Computed values

Compound; Symmetry; Case; Method; Remark; Result; experimental value
In2Ga2PSb3; P3m1; point defect In_Ga[0] (next to 1 P and 3 Sb), 32-atom cell, chemical potentials of the pure elements; PET-OMAD-S+D3(BJ) (machine-learned potential); -; formation enthalpy 0.31 eV; -
cobalt phosphosulfide; Pmn21; -; r2SCAN; -; cell volume per atom 13.4 Å^3/atom; -
CaOCl; C2/m; 2D slab, 2-layer; HISS; -; ionization potential (IP) 9.22 eV; -
Co3Zn; P4/mmm; (1 1 0) slab, 7.1-Å-thick slab; HSE06; -; E_vac − EF 4.17 eV; -
HfZrSnN; P-6m2; point defect V_Hf[0], 32-atom cell, chemical potentials of the pure elements; HSE06; doubtful: it includes the strain energy of another functional's geometry; formation enthalpy 1.67 eV; -
CrAl3; I4/mmm; Mo substituting for Cr, 1 in 8; PBEsol; -; "density of states within about 0.4 eV of the Fermi energy 0.416 states/eV per atom; spin polarisation in the vicinity of the Fermi level -1.34 %; total magnetization of the cell 0.867 μB; largest on-site spin moment 1.895 μB"; -
Zr2SiGeO8; I-4m2; -; HSE06; -; "ρ 5.034 g/cm3; avg. NN distance rNN 1.755 Å; cell length a 6.662 Å; c lattice constant 6.111 Å; average distance from Zr to its 4 nearest neighbors 2.132 Å"; -
LaGd2Al3F18; Immm; -; HISS; -; calculated VBM–CBM gap 10.45 eV; -
HfTi3Ga2; Pmc21; -; HSE06; -; calculated VBM–CBM gap 0.00 eV; -
AuSnInSe3; Cmcm; (0 1 0) slab, 13.9-Å-thick slab; HISS+SOC; -; conduction band minimum below the vacuum level 3.77 eV; -
tetragonal dichromium boride; -; point defect F_B, substitution level 1/8; HSE06; -; substitution energy 4.49 eV; -
PoSbBr; P3m1; 2D slab, 2-layer; TPSS; doubtful; conduction band minimum below the vacuum level 6.09 eV; -
magnesium orthosilicate; Cmc21; point defect Ga_Mg (6-fold site), substitution level 1/12; TM; -; "calculated largest eigenvalue gap in the neighborhood of the Fermi level 3.281 eV; calculated occupied-unoccupied gap 0.000 eV"; undoped Mg2SiO4 (forsterite, Pnma): band gap 8.7 eV (300 K, normal-incidence specular reflectance)
V2W5; C2/m; -; MACE-MPA-0 (machine-learned potential); -; "Hill shear modulus 112.9 GPa; polycrystalline Young's modulus (Hill) 303.3 GPa; VRH Poisson's ratio 0.343; polycrystalline longitudinal sound velocity 5.481 km/s; aggregate shear-wave velocity VS 2.680 km/s; elastic Debye temperature θD 360.2 K"; -
Mg2CdHgTe4; Amm2; point defect Li_i[0], 32-atom cell, chemical potentials of the pure elements; LDA; doubtful: it includes the strain energy of another functional's geometry; formation enthalpy -0.50 eV; -
Pb2SnSTe2; P-3m1; (11-20) slab, 8.8-Å-thick slab; r2SCAN; -; "avg. NN distance rNN 2.851 Å; slab thickness between the outermost nuclei 6.929 Å; shortest interatomic distance 2.744 Å"; -
SnSi5C6; P-4m2; point defect Sb_Sn, substitution level 1/4; HSE06; -; "calculated largest eigenvalue gap in the neighborhood of the Fermi level 1.815 eV; calculated occupied-unoccupied gap 0.000 eV"; -
Li10N3Br; P-6m2; point defect V_Li[0] (12-fold site), 28-atom supercell; optB88-vdW+SOC; -; "total magnetization of the cell 1 μB; largest on-site spin moment 0.301 μB; largest single-atom μ_orb (magnitude) 0.001 μB"; -
Pd5Zn2Al; I4/mmm; (1 0 0) slab, 8.0-Å-thick slab; HSE06; -; calculated VBM–CBM gap 0.00 eV; -
CaSnS2; P4/nmm; (101) surface, 7.6 Å film; r2SCAN; -; E_surf 0.53 J m-2; -
HfZrZn4; F-43m; point defect Ga_Zn, substitution level 1/16; r2SCAN; -; substitution energy -0.58 eV; -
HfRhNiSn; F-43m; -; HSE06; doubtful: it includes the strain energy of another functional's geometry; heat of formation -0.75 eV/atom; -
MgSc2Sn; P4/mmm; point defect Mg_Sc[0], 32-atom supercell; HSE06; -; density of states within about 0.4 eV of the Fermi energy 0.703 states/eV per atom; -
SrHgO2; R-3m; point defect V_Hg[0], 28-atom supercell; mTASK; -; "total magnetization of the cell 2 μB; largest on-site spin moment 0.772 μB"; -